Computed values

Compound & Symmetry & Case & Theory & Result \\
\hline
Ca3AlN3 & P4/mmm & +2% uniaxial strain along [001] & r2SCAN & lowest optical phonon at the zone centre (negative if imaginary) 118.8 cm⁻¹ \\
Na2HgSiS2Se2 & Fmm2 & - & PBEsol & lowest optical phonon at the zone centre (negative if imaginary) 28.44 cm⁻¹ \\
C$_2$O$_2$Rb & C2/m & - & PBEsol & lowest optical phonon at the zone centre (negative if imaginary) 63.41 cm⁻¹; mean electronic relative permittivity 2.660; long-wavelength refractive index (mean over directions) 1.631 \\
Rb2CuAuC4 & Pmmm & at 1 GPa & PBEsol & lowest optical phonon at the zone centre (negative if imaginary) 26.34 cm⁻¹ \\